Simulation summary

When hexagonal AlSr<sub>6</sub>Sb<sub>2</sub> (P-62m) is calculated with r²SCAN+rVV10, the site moments (Al) is -0.08 μB.

We ran r²SCAN on monoclinic FeMn<sub>3</sub>P<sub>4</sub> (Pm) and found that its electrons per atom (filled shells, Mn 3d) is 5.9, its band centre from the Fermi level (filled shells, Mn 3d) is -2.62 eV, its electrons per atom (filled shells, Fe 3d) is 7.0, its band centre from the Fermi level (filled shells, Fe 3d) is -2.55 eV, its electrons per atom (filled shells, P 3p) is 3.6 and its band centre from the Fermi level (filled shells, P 3p) is -4.92 eV.

We ran r²SCAN+U on monoclinic lanthanum cobalt manganite (P2<sub>1</sub>/c) and found that its energy of formation is -2.85 eV per atom.

We ran r²SCAN on Li3Nb7O19 (P63/m) and found that its electron density of states mass is 2.0 m_e, its effective density of conduction states at 300 K is 7e+19 per cm³, its distance to the next conduction band is 0.17 eV, its hole mass is 2.9 m_e, its hole density of states mass is 6.9 m_e and its effective density of valence states at 300 K is 4.6e+20 per cm³.

When tetragonal SnPdRhSrSb (P4/nmm) is calculated with r²SCAN, the states at Fermi level with spin-orbit coupling is 0.65 per eV per atom.

When orthorhombic CaLiK<sub>2</sub>Br<sub>5</sub> (Cmc2<sub>1</sub>) is calculated with r²SCAN+rVV10, the mean Bader basin volume (K) is 21.6 Å³, the mean Bader basin volume (Li) is 3.9 Å³, the mean Bader basin volume (Ca) is 13.7 Å³ and the mean Bader basin volume (Br) is 41.9 Å³.

We ran r²SCAN on monoclinic Nb<sub>10</sub>C<sub>7</sub> (C2/m) and found that its absorption of a small sphere in water (400 to 700 nm) is 12 μm²/μm³ and its absorption of a small sphere in water (700 to 1350 nm) is 4.6 μm²/μm³.

When orthorhombic In<sub>4</sub>Co<sub>2</sub>Zr<sub>5</sub> (Pbam) is calculated with r²SCAN, the volume is 19.8 Å³ per atom.

When CaCo2P2 (P-3m1) is calculated with r²SCAN, the interband ε2 (0.5 eV) is 29, the interband ε2 (0.75 eV) is 29, the interband ε2 (1 eV) is 7.0, the interband ε2 (1.25 eV) is 9.6, the interband ε2 (1.5 eV) is 17 and the interband ε2 (2 eV) is 16.

When orthorhombic AgGe<sub>2</sub>SiP<sub>4</sub> (Fmm2) is calculated with r²SCAN, the interband ε2 (0.5 eV) is 1.5, the interband ε2 (0.75 eV) is 2.9, the interband ε2 (1 eV) is 2.8, the interband ε2 (1.25 eV) is 3.7, the interband ε2 (1.5 eV) is 7.1 and the interband ε2 (2 eV) is 8.4.

When pyrochlore Re<sub>2</sub>Cd<sub>2</sub>O<sub>7</sub> is calculated with r²SCAN (remark: With all its spins parallel, the crystal lies 4.4 meV per spin above this order in r2SCAN, which is far more than in the model. So its spins don't follow the model, and none of these values can be relied on), the Curie Weiss temperature is 320 K.

We ran r²SCAN+U+rVV10 on trigonal MnAg<sub>2</sub>Cs<sub>3</sub>Cl<sub>8</sub> (P-3m1) and found that its energy of formation is -1.52 eV per atom.

When Cs2MnF5 (phase not stated) is measured, the Curie-Weiss temperature is -345 K (magnetic susceptibility). When Cs2MnF5 (P4/mmm) is calculated with r²SCAN+U, the mean field temperature is 145 K, the Curie Weiss temperature is -147 K, the magnon bandwidth is 19 meV, the fastest magnon speed is 12 km/s and the slowest magnon speed is 0.45 km/s.

We ran r²SCAN on tetragonal Ga<sub>2</sub>AgNiLa (P4/nmm) and found that its electrons per atom (filled shells, Ag 4d) is 9.7, its band centre from the Fermi level (filled shells, Ag 4d) is -5.03 eV, its electrons per atom (filled shells, Ga 4s) is 1.2, its band centre from the Fermi level (filled shells, Ga 4s) is -6.35 eV, its electrons per atom (filled shells, Ga 4p) is 2.3 and its band centre from the Fermi level (filled shells, Ga 4p) is -2.46 eV.

When Mn3SeI7 (P3m1) is calculated with r²SCAN, the mean spins with what they induce (Mn) is 4 μB.

When tetragonal BeHg<sub>3</sub>Te<sub>4</sub> (I-42m) is calculated with GW (G0W0 from r²SCAN), the calculated least direct gap is 0.90 eV, the quasiparticle weight at valence top is 0.74, the quasiparticle weight at conduction bottom is 0.76, the calculated band gap with spin-orbit coupling is 0.64 eV and the calculated least direct gap with spin-orbit coupling is 0.64 eV.